First-principles data

When monoclinic Sc$_{2}$ZrTi$_{3}$Mn$_{2}$P$_{4}$ [No. 8] is calculated with r2SCAN+rVV10 (remark: doubtful: it includes the strain energy of another functional's geometry), the energy of mixing from Sc2Zr3Ti3P4 and Sc2Ti3Mn3P4 in the Pmm2 structure is 11.99 meV/atom.